PET-OMat-S (machine-learned potential) run on rhombohedral Ge5S2Se2Te (space group R3m, #160) finished: cell volume per atom = 23.7 Å3/atom